Computed values

substrate-free HfO2 film 2 cation layers thick, cut parallel to the (001) plane of the tetragonal P42/nmc crystal, hkl in the 3.6 × 3.6 × 5.2 Å cell setting, 2 H2O/25 Å² adsorbed on each face by r²SCAN on r²SCAN+rVV10 geometries (remark: not checked against measurements; the film left that phase as it relaxed, and what it became depends on the search; sensitive to the arrangement of H) → absolute electrostatic potential energy difference between the vacuum regions on either side of the slab 0.01 eV